Simulation summary

- Ti at the Σ3 (112)[1-10] symmetric tilt grain boundary in fcc Ir, substituting for Ir, 5.52 solute atoms per nm²: LAK + Landauer transport (remark: the same calculation in r2SCAN missed its lab check on pure metals' clean boundaries; the solute hardly binds there; the solute's site lies off the boundary plane; may not be converged) solute-induced increase in specific grain boundary resistance 0.397 fΩ m², ASR (area-specific resistance) 1.00 fΩ m², R̄ 66.3 %, G/A (Landauer) 0.6628 ×10¹⁵ S/m²
- θ-CuAl<sub>2</sub> (112)[1-10] symmetric tilt grain boundary with Mg replacing Al, boundary loaded with 1.21 solute atoms per nm²: r²SCAN + Landauer transport (remark: this method missed its lab check on pure metals' clean boundaries; may include another fault beside the boundary; a lower structure may exist; may not be converged) solute-induced increase in specific grain boundary resistance 0.021 fΩ m², ASR (area-specific resistance) 0.609 fΩ m², R̄ 37.7 %, G/A (Landauer) 0.6195 ×10¹⁵ S/m²
- B at the Σ9 (114)[1-10] symmetric tilt grain boundary in fcc Rh, interstitial, 3.26 solute atoms per nm²: PBEsol + Landauer transport (remark: the same calculation in r2SCAN missed its lab check on pure metals' clean boundaries; may not be converged) solute-induced increase in specific grain boundary resistance 0.103 fΩ m², ASR (area-specific resistance) 0.522 fΩ m², R̄ 55.2 %, G/A (Landauer) 1.056 ×10¹⁵ S/m²
- O at the Σ5 symmetric tilt GB in bcc W with boundary plane (210) and tilt axis [001], solute in interstitial positions, 1.11 per nm² of boundary area: PBEsol + Landauer transport (remark: the same calculation in r2SCAN missed its lab check on pure metals' clean boundaries; may not be converged) solute-induced increase in specific grain boundary resistance -0.010 fΩ m², ASR (area-specific resistance) 1.32 fΩ m², R̄ 55.2 %, G/A (Landauer) 0.4184 ×10¹⁵ S/m²
- interstitial N at the asymmetric 52.2° grain boundary (3 -4 0)/(2 -11 10) (Σ75) in bcc Mo, site ranked 133 of 147 from the most stable by a learned potential, 0.67 solute atoms per nm²: r²SCAN + Landauer transport (remark: this method missed its lab check on pure metals' clean boundaries) solute-induced increase in specific grain boundary resistance 0.013 fΩ m², ASR (area-specific resistance) 0.957 fΩ m², average reflection probability R for electrons incident from the (3 -4 0) grain 53.4 %, average reflection probability R for electrons incident from the (2 -11 10) grain 52.6 %, G/A (Landauer) 0.5535 ×10¹⁵ S/m²